Formula & Symmetry & System & Functional & Result & experiment \\
\hline
half-Heusler MnIrSb & F$\bar{4}$3m, cubic & - & r²SCAN & mass per unit volume 10.69 g/cm^3; E$_{compound}$ − E$_{competing}$ phases 27 meV per atom; atomisation energy per atom 4.69 eV atom⁻¹; electronic density of states at the Fermi level N(E$_{F}$) 0.45 per eV per atom & - \\
Lu4OsAu3 & Im-3m & no spin & r²SCAN & mass per unit volume 14.94 g/cm^3; atomisation energy per atom 5.19 eV atom⁻¹; electronic density of states at the Fermi level N(E$_{F}$) 0.58 per eV per atom & - \\
Na3CoO4 & Pmn21 & - & r2SCAN+U & mass per unit volume 2.75 g/cm^3; E$_{compound}$ − E$_{competing}$ phases 114 meV per atom & - \\
EuMn$_{2}$B$_{6}$ & Immm, orthorhombic & - & r²SCAN & mass per unit volume 6.44 g/cm^3; E$_{compound}$ − E$_{competing}$ phases 0 meV per atom; atomisation energy per atom 5.59 eV atom⁻¹; electronic density of states at the Fermi level N(E$_{F}$) 0.32 per eV per atom & - \\
V$_{2}$FeSi$_{6}$ & C222, orthorhombic & - & PBE & mass per unit volume 4.90 g/cm^3; E$_{compound}$ − E$_{competing}$ phases 65 meV per atom; atomisation energy per atom 5.19 eV atom⁻¹ & - \\
(SOCl$_{2}$)$_{2}$(Cl$_{2}$) & C2/m, monoclinic & - & r2SCAN+D4 & mass per unit volume 1.91 g/cm^3 & - \\
Sr$_{2}$BC$_{3}$N$_{3}$ & Pm, monoclinic & - & r²SCAN & mass per unit volume 2.82 g/cm^3; E$_{compound}$ − E$_{competing}$ phases 451 meV per atom; atomisation energy per atom 5.63 eV atom⁻¹ & - \\
UTaN$_{2}$ & P6$_{3}$/mmc, hexagonal & no spin & r²SCAN & mass per unit volume 15.47 g/cm^3; atomisation energy per atom 7.05 eV atom⁻¹; electronic density of states at the Fermi level N(E$_{F}$) 1.389 per eV per atom & - \\
Cs2NaTcBr6 & Fm-3m & - & r2SCAN+rVV10 & mass per unit volume 4.54 g/cm^3; E$_{compound}$ − E$_{competing}$ phases 74 meV per atom; atomisation energy per atom 3.24 eV atom⁻¹ & - \\
cobalt sulfarsenide (CoAsS) & P2$_{1}$3, cubic & - & r²SCAN & mass per unit volume 6.41 g/cm^3; E$_{compound}$ − E$_{competing}$ phases 12 meV per atom; atomisation energy per atom 3.99 eV atom⁻¹ & density = 6330 kg/m³ (cobaltite) \\
NaV2O5 & Pmmn & - & r²SCAN & mass per unit volume 3.50 g/cm^3; atomisation energy per atom 5.64 eV atom⁻¹ & NaV2O5 (α', Pmn21): density = 3.42 g/cm³ (directly measured density) \\
NaPtAs & P2$_{1}$/c, monoclinic & no spin & r²SCAN & mass per unit volume 7.80 g/cm^3; atomisation energy per atom 3.80 eV atom⁻¹; electronic density of states at the Fermi level N(E$_{F}$) 0.11 per eV per atom & - \\